First-principles data

| compound | symmetry | functional | result |
|---|---|---|---|
| FeIrO<sub>6</sub>Sr | P312 | HSE06 | calculated band gap 1.36 eV |
| DyNiRh | Imma | r2SCAN | bulk modulus 152 GPa |